DFT results

crystal, space group, system, method, remark, result
rutile TiO2, P42/mnm, "Tc on Ti's site, charge -2, spin 3/2, about Cs symmetry, nucleus: Ti with 6 O at 1.87 to 2.02 Å, 3.56 Å from the atom with the most spin", HSE06 hybrid DFT, "hardly checked against measurements for such a metal; this charge is never the stable one; much of the isotropic part may be the PAW potential's error; the orbital term is left out, and may be large", principal ⁴⁷Ti hyperfine value (smallest in size) -0.59 MHz; principal ⁴⁷Ti hyperfine value (middle in size) 0.64 MHz; principal ⁴⁷Ti hyperfine value (largest in size) 0.94 MHz; core-polarization part of the isotropic ⁴⁷Ti hyperfine coupling 2.11 MHz
I adsorbed on the Ir(111) surface with 1.9 preadsorbed EtCp ligands per nm², -, 1.61 nm² surface supercell, rev-vdW-DF2, -, net Bader charge on the adsorbate -0.09 e; work function change on adsorption 0.08 eV; highest harmonic wavenumber of the adsorbate 104 cm-1
"ZrO2:(Zn,W) in the polar Pca2₁ phase, on 3.12% and 3.12% of cation sites respectively", -, "fully relaxed, one Zr30ZnWO64 SQS, uniform shift-across (SA) switching path through Pbcm, O passing through the cation planes", r2SCAN meta-GGA, not checked against measurements, "switching barrier 139.2 meV per formula unit; energy of the reversed state relative to the start, with the dopants left in place -1.1 meV per formula unit; spontaneous polarization (half the charge switched along c) 70.1 μC/cm²"
RP Ba4Ti3O10, -, "(001) film, in-plane biaxial strain of 0%, space group No. 42 (Fmm2), axes of the ideal parent RP cell, a ≤ b", PBEsol on r2SCAN+rVV10 geometries, this method missed its lab check, optical permittivity along a 5.58; optical permittivity along b 5.58; optical permittivity along c 5.63